Computed values

When AlTiSiN (P63mc) is calculated with HSE06 (remark: doubtful: it includes the strain energy of another functional's geometry), the formation energy per atom is -0.38 eV per atom. We ran rMS-RPBEl on rhombohedral Li₂BaMg₂Si₂ (lithium barium magnesium silicide) (R3̄m) (remark: doubtful: it includes the strain energy of another functional's geometry) and found that its formation energy per atom is -0.30 eV per atom. When tetragonal PtAu₄ intermetallic (I4/m) is calculated with HSE06 (remark: doubtful: it includes the strain energy of another functional's geometry), the formation energy per atom is 0.01 eV per atom. We ran HSE06 on trigonal Mg₆Pt₂Ag intermetallic (P3̄m1) (remark: doubtful: it includes the strain energy of another functional's geometry) and found that its formation energy per atom is -0.53 eV per atom. When TiNb2B2 (P4/mbm) is calculated with PBEsol, the formation energy per atom is -0.72 eV per atom. When Cu2O (P43212) is calculated with BEEF-vdW (remark: doubtful: it includes the strain energy of another functional's geometry), the formation energy per atom is -0.28 eV per atom. Experimentally, Cu2O (cubic, Pn-3m) has a formation enthalpy of -168.6 kJ/mol. When tolovkite (IrSbS) (P2₁3) is calculated with HSE06, the formation energy per atom is -0.67 eV per atom. We ran r2SCAN on CuAgAs2O4 (P1) and found that its formation energy per atom is -0.91 eV per atom. When trigonal Co₇Pd₄Ni₃ intermetallic (P3m1) is calculated with r2SCAN, the formation energy per atom is 0.06 eV per atom. When LaRhGa4SiGe (P4mm) is calculated with PET-OMat-S (machine-learned potential), the formation energy per atom is -0.50 eV per atom. When hexagonal La₂Rh₃Zn intermetallic (P6₃/mmc) is calculated with HSE06 (remark: doubtful: it includes the strain energy of another functional's geometry), the formation energy per atom is -0.79 eV per atom. We ran SevenNet-0 (machine-learned potential) on SrHfIr2Al (I-4m2) and found that its formation energy per atom is -0.72 eV per atom. When tetragonal LaPdAuGe₂ (lanthanum palladium gold germanide) (P4/nmm) is calculated with vdW-DF-cx (remark: doubtful: it includes the strain energy of another functional's geometry), the formation energy per atom is -0.75 eV per atom. When LaYAg2 (Fm-3m) is calculated with LDA (remark: doubtful: it includes the strain energy of another functional's geometry), the formation energy per atom is -0.27 eV per atom. When Ba2VO4 (P21/c) is calculated with vdW-DF-cx (remark: doubtful: it includes the strain energy of another functional's geometry), the formation energy per atom is -3.00 eV per atom. We ran MACE-MPA-0 (machine-learned potential) on Ni3Sn2Sb2 (Cm) and found that its formation energy per atom is -0.22 eV per atom. When tetragonal LaIrGeN (P4/nmm) is calculated with HSE06 (remark: doubtful: it includes the strain energy of another functional's geometry), the formation energy per atom is -1.01 eV per atom. When hexagonal FrZnAs (francium zinc arsenide) (P6̄m2) is calculated with PBEsol, the formation energy per atom is -0.36 eV per atom. When cubic TiNb₂Sn intermetallic (F4̄3m) is calculated with MACE-MPA-0 (machine-learned potential), the formation energy per atom is -0.15 eV per atom. We ran HSE06 on MgYPt2 (P4/mmm) (remark: doubtful: it includes the strain energy of another functional's geometry) and found that its formation energy per atom is -1.14 eV per atom. We ran PBEsol on tetragonal HfTiMoNi intermetallic (P4mm) and found that its formation energy per atom is -0.26 eV per atom. We ran mBEEF on tetragonal TiIrCoGe (titanium iridium cobalt germanide) (I4̄m2) (remark: doubtful: it includes the strain energy of another functional's geometry) and found that its formation energy per atom is -0.64 eV per atom. We ran PET-OMat-S (machine-learned potential) on PdAuIn4 (P4/mmm) and found that its formation energy per atom is -0.34 eV per atom. When tetragonal Lu₅ScAl₂N (lutetium scandium aluminum nitride) (I4mm) is calculated with HSE06, the formation energy per atom is -0.61 eV per atom.